Computed values

B2 RhAl (Pm-3m), -2% biaxial strain in the (111) plane | DFT-LDA (remark: without LO-TO splitting) | top zone-centre optical mode: 328 cm^-1